InHBr [C2/m], neutral native indium interstitial, 36-atom host supercell by DFT-PBEsol -> maximum host-atom displacement Δr_max 1.334 angstrom
Mn₃GaVSe₈ [R3m], neutral selenium vacancy defect (next to 3 Mn), 26-atom host supercell by DFT (r2SCAN) -> N(E) within ~0.4 eV of E_F 0.412 states/eV per atom, degree of spin polarisation around E_F 95.26 %, total spin moment per cell 27.96 μ_B, highest spin moment of any atom 4.045 μ_B
Ag₂Cr₂TiSe₆ (101̄1) surface [P3̄1m], thickness t = 8.3 Å by DFT-PBEsol -> conduction band minimum below the vacuum level 4.98 eV
caesium hydride (CsH) [P6₃/mmc], neutral cesium vacancy defect, supercell of 36 atoms, under cesium-rich conditions by DFT-PBEsol -> E_form 2.55 eV
Ag₂CuPTe₄ [I4̄], neutral interstitial krypton atom, 32-atom host supercell by DFT (r2SCAN) (remark: doubtful: a reported test of magnetic order or of stability may not show what is said of it) -> maximum host-atom displacement Δr_max 2.260 angstrom
Ni₇Zn₃ (110) surface [C2/m], thickness t = 10.3 Å by DFT (r2SCAN) -> N(E) within ~0.2 eV of E_F 0.692 states/eV per atom, degree of spin polarisation around E_F -50.73 %, highest spin moment of any atom 0.816 μ_B
AgBSe₂ [P1̄], atomically thin sheet, number of layers: 2 by r²SCAN+D3(BJ) -> conduction band minimum below the vacuum level 4.12 eV
Ta₃W₂Mo [Cmmm], substitutional silver impurity at the molybdenum site, 16.7% Ag substitution by HSEsol -> N(E) within ~0.4 eV of E_F 0.542 states/eV per atom
AgZn₂AlS₄ [I4̄2m] by DFT (r2SCAN) -> electron effective mass m* 0.22 m₀
LaIrSbO (100) surface [P4/nmm], thickness t = 10.5 Å by DFT-PBEsol -> surface energy per unit area 1.10 J m-2
Pd₂Au₅Zn [Pbam], substitutional lithium impurity at the gold site (site 2 of 3), 10% Li substitution by HISS -> N(E) within ~0.4 eV of E_F 0.194 states/eV per atom
double perovskite Y₂CoMnO₆ by DFT (r2SCAN) -> shortest nearest-neighbor distance 1.904 angstrom